Computed values

* 3C-silicon carbide, interstitial Zn, charge +2, no free-carrier scattering, 1e20 defects/cm³: r2SCAN + T-matrix and Boltzmann transport (remark: this method missed its lab check on dopants that give free carriers; the defect's scattering is probably a little low; may not be converged in the phonon mesh) phonon thermal conductivity at 300 K including only the defect's force-constant perturbation and not its mass 298 W/m-K
* zinc-blende boron phosphide [F-43m, #216], substitutional Sb impurity at the P site, neutral: HSE06 (partly with r2SCAN force constants) + T-matrix and Boltzmann transport (remark: the same calculation in r2SCAN missed its lab check) lattice thermal conductivity κL (300 K, 1e17 defects/cm³) 528 W/m-K, kL (300 K, defect conc. 1e18 cm⁻³) 483 W/m-K, lattice thermal conductivity at 300 K for a defect concentration of 1 × 10¹⁹ cm⁻³ 350 W/m-K, κph (T = 300 K, N_def = 1 × 10²⁰ cm⁻³) 164 W/m-K, lattice thermal conductivity (LTC) with 1 × 10^21 defects/cm^3 at T = 300 K 50.6 W/m-K
* hexagonal indium nitride, interstitial H, charge +1, no free-carrier scattering, averaged over directions: HSE06 (partly with r2SCAN force constants) + T-matrix and Boltzmann transport (remark: the same calculation in r2SCAN missed its lab check on dopants that give free carriers; the defect's scattering is probably a little low; from a small supercell, whose images affect the defect strongly; rough, as an atom is too loosely held to be harmonic) lattice thermal conductivity κL (300 K, 1e17 defects/cm³) 132 W/m-K, kL (300 K, defect conc. 1e18 cm⁻³) 130 W/m-K, lattice thermal conductivity at 300 K for a defect concentration of 1 × 10¹⁹ cm⁻³ 116 W/m-K, κph (T = 300 K, N_def = 1 × 10²⁰ cm⁻³) 68.5 W/m-K, lattice thermal conductivity (LTC) with 1 × 10^21 defects/cm^3 at T = 300 K 26.4 W/m-K
* alpha-aluminum oxide [R-3c, #167], substitutional As impurity at the Al site, charge -2, As relaxed off the site, no free-carrier scattering, 1e20 defects/cm³: PBEsol (partly with r2SCAN force constants) + T-matrix and Boltzmann transport (remark: the same calculation in r2SCAN missed its lab check on dopants that give free carriers; the defect's scattering is probably a little low) lattice thermal conductivity perpendicular to the c axis at 300 K 23.8 W/m-K, phonon thermal conductivity parallel to the c-axis at T = 300 K 23.4 W/m-K
* wurtzite aluminum nitride, interstitial W, neutral, averaged over directions: PBEsol (partly with r2SCAN force constants) + T-matrix and Boltzmann transport (remark: the same calculation in r2SCAN missed its lab check; from a small supercell, whose images affect the defect strongly) lattice thermal conductivity κL (300 K, 1e17 defects/cm³) 310 W/m-K, kL (300 K, defect conc. 1e18 cm⁻³) 293 W/m-K, lattice thermal conductivity at 300 K for a defect concentration of 1 × 10¹⁹ cm⁻³ 204 W/m-K, κph (T = 300 K, N_def = 1 × 10²⁰ cm⁻³) 74.7 W/m-K
* cubic BAs [F-43m], interstitial Ta, charge +1, no free-carrier scattering, 1e20 defects/cm³: PBEsol (partly with r2SCAN force constants) + T-matrix and Boltzmann transport (remark: the same calculation in r2SCAN missed its lab check on dopants that give free carriers; from a small supercell, whose images affect the defect strongly) 300 K lattice thermal conductivity with phonon MFPs boundary-limited to 20 nm 12.9 W/m-K, 300 K lattice thermal conductivity with phonon MFPs boundary-limited to 100 nm 23.0 W/m-K, 300 K lattice thermal conductivity with phonon MFPs boundary-limited to 1000 nm 32.8 W/m-K
* bromellite (beryllium oxide), substitutional Cr impurity at the Be site, charge -1, 5 unpaired electrons, no free-carrier scattering, 1e20 defects/cm³, averaged over directions: HSE06 (partly with r2SCAN force constants) + T-matrix and Boltzmann transport (remark: the same calculation in r2SCAN missed its lab check on dopants that give free carriers; the defect's scattering is probably a little low; leaves out scattering by the defect's spin or reorientation) 300 K lattice thermal conductivity with phonon MFPs boundary-limited to 20 nm 42.7 W/m-K, 300 K lattice thermal conductivity with phonon MFPs boundary-limited to 100 nm 87.0 W/m-K, 300 K lattice thermal conductivity with phonon MFPs boundary-limited to 1000 nm 128 W/m-K
* indium gallium zinc oxide [R3m, #160], interstitial F, ordered model, charge -1, no free-carrier scattering, 1e20 defects/cm³, averaged over directions: r2SCAN + T-matrix and Boltzmann transport (remark: this method missed its lab check on dopants that give free carriers; the defect's scattering is probably a little low; the real, disordered material conducts heat much less well) phonon thermal conductivity at 300 K including only the defect's force-constant perturbation and not its mass 21.7 W/m-K
* carbon [Fd-3m, #227], substitutional Cu, charge -1, 2 unpaired electrons, no free-carrier scattering, 1e20 defects/cm³: r2SCAN + T-matrix and Boltzmann transport (remark: this method missed its lab check on dopants that give free carriers; leaves out scattering by the defect's spin or reorientation; rough, as its spin state depends on the k-points) 300 K lattice thermal conductivity with phonon MFPs boundary-limited to 20 nm 59.3 W/m-K, 300 K lattice thermal conductivity with phonon MFPs boundary-limited to 100 nm 145 W/m-K, 300 K lattice thermal conductivity with phonon MFPs boundary-limited to 1000 nm 244 W/m-K
* cubic boron nitride, substitutional Sn impurity at the B site, charge +1, no free-carrier scattering, 1e20 defects/cm³: r2SCAN + T-matrix and Boltzmann transport (remark: this method missed its lab check on dopants that give free carriers) phonon thermal conductivity at 300 K with the defect's mass mismatch but unchanged force constants 329 W/m-K
* diamond cubic silicon [Fd-3m, #227], interstitial Ni, neutral, 1e20 defects/cm³: r2SCAN + T-matrix and Boltzmann transport (remark: this method missed its lab check; rough, as an atom is too loosely held to be harmonic) 300 K lattice thermal conductivity with phonon MFPs boundary-limited to 20 nm 13.6 W/m-K, 300 K lattice thermal conductivity with phonon MFPs boundary-limited to 100 nm 26.2 W/m-K, 300 K lattice thermal conductivity with phonon MFPs boundary-limited to 1000 nm 41.3 W/m-K
* B3 aluminum antimonide, substitutional Si impurity at the Sb site, charge -1, no free-carrier scattering, 1e20 defects/cm³: HSE06 (partly with r2SCAN force constants) + T-matrix and Boltzmann transport (remark: the same calculation in r2SCAN missed its lab check on dopants that give free carriers; the defect's scattering is probably a little low) 300 K lattice thermal conductivity with phonon MFPs boundary-limited to 20 nm 5.03 W/m-K, 300 K lattice thermal conductivity with phonon MFPs boundary-limited to 100 nm 11.0 W/m-K, 300 K lattice thermal conductivity with phonon MFPs boundary-limited to 1000 nm 21.7 W/m-K